DFT results

Calculations on CsRbZrCl6 (F-43m) (-0.8% uniaxial strain along [110]) with HSE06@PBE yield a theoretical lowest direct band-gap energy E$_{dir}$ of 5.358 eV.

With LDA, we obtain for monoclinic Fe$_6$ZnSn (P2/m) a ΔH$_f$ of 0.23 eV/atom.

With SevenNet-l3i5+D3(BJ) (machine-learned potential), we obtain for tetragonal SrCaTiSnO$_6$ (P4mm) a lowest optical phonon frequency at Γ (imaginary shown as negative) of -124.7 cm-1.

Calculations on tetragonal CaBSnN (P4/nmm) with GGA-PBEsol yield a unit-cell edge length a of 4.019 angstrom, a c-axis length of 8.501 angstrom, a density ρ of 4.441 g/cc and an average nearest-neighbor distance of 1.934 angstrom.

Calculations on triclinic As₁₂CuIr₂LaMn (P1̄) with SevenNet-0 (machine-learned potential) yield an arithmetic mean of the Voigt and Reuss shear moduli of 29.01 GPa and a Young's modulus E in the Hill approximation of 79.95 GPa.

Calculations on SnBiSbSe4 (R3m) with r²SCAN+rVV10 yield a ΔH$_f$ of -0.13 eV/atom.

Calculations on WMoN2 (P63/mmc) with optB88-vdW yield a D(E) averaged from about 0.4 eV below to about 0.4 eV above E$_F$ of 0.388 states/eV per atom.

Calculations on monoclinic FeCoTe₃O₈ (C2, No. 5) with r²SCAN yield a largest atomic spin magnetic moment of 3.630 μB.